r2SCAN gives TiRh4Al3 (P4/mmm) a lattice parameter a of 4.249 Å and a c-axis length of 6.031 Å.
HSE06 gives TiGe3O8 (P2/m) a lattice parameter a of 4.459 Å, a b lattice parameter of 2.876 Å and a c-axis length of 8.927 Å.
HSE06 predicts that LuHOSe (P2_1/m) has a lattice parameter a of 5.616 Å, a b lattice parameter of 3.937 Å, a c-axis length of 6.377 Å, a mass per unit volume of 6.999 g/cm^3, a mean distance to the closest neighbouring atom of 1.752 Å and a β angle of the conventional unit cell of 114.2 °.
r2SCAN gives beta-MnO2 (P42/mnm) a lattice parameter a of 4.384 Å and a c-axis length of 2.861 Å. When MnO2 (P42/mnm) is measured, a = 4.38, c = 2.85 Å (pyrolusite, powder, XRD).
r2SCAN gives BaAlP2O8 (P-3m1) a lattice parameter a of 5.069 Å and a c-axis length of 7.290 Å.
r2SCAN gives a substitutional Ga impurity at the Mo site in A15 Mo3Ir (1 in 24) a lattice parameter a of 4.965 Å, an average bond length at the dopant site (14 nearest neighbors) of 2.870 Å and a relative change in mean atomic volume of -0.110 %.
HSE06 predicts that a substitutional Ca impurity at the Cd site in CdAs2 (I4_122) (1 in 16) has a lattice parameter a of 8.089 Å, a c-axis length of 4.726 Å, an average bond length at the dopant site (4 nearest neighbors) of 2.888 Å and a relative change in mean atomic volume of 1.074 %.
r2SCAN predicts that Ga substituting for Si (3-fold site) in LaPtSi2 (C2/c) (1 in 16) has a lattice parameter a of 4.368 Å, a b lattice parameter of 17.01 Å, a c-axis length of 4.265 Å, an average bond length at the dopant site (3 nearest neighbors) of 2.514 Å and a relative change in mean atomic volume of 0.577 %.
r2SCAN predicts that a substitutional Sb impurity at the S site in Li2PbSnS2Se2 (C2) (1 in 8) has a lattice parameter a of 10.93 Å, a b lattice parameter of 6.836 Å, a c-axis length of 6.776 Å, an average bond length at the dopant site (3 nearest neighbors) of 3.023 Å and a relative change in mean atomic volume of 2.424 %.
r2SCAN gives Ge substituting for C in Mn3SnC (Pm-3m) (1 in 8) a lattice parameter a of 4.218 Å, an average bond length at the dopant site (6 nearest neighbors) of 2.316 Å and a relative change in mean atomic volume of 5.342 %.
r2SCAN predicts that SnPtS2Se2 (C2) has a lattice parameter a of 8.348 Å, a b lattice parameter of 8.743 Å and a c-axis length of 4.997 Å.
r2SCAN predicts that a substitutional Al impurity at the Ge site in MgPt7Ge2Bi2 (Fmmm) (1 in 4) has a lattice parameter a of 5.585 Å, a b lattice parameter of 5.586 Å, a c-axis length of 30.25 Å, an average bond length at the dopant site (5 nearest neighbors) of 2.481 Å and a relative change in mean atomic volume of -0.117 %.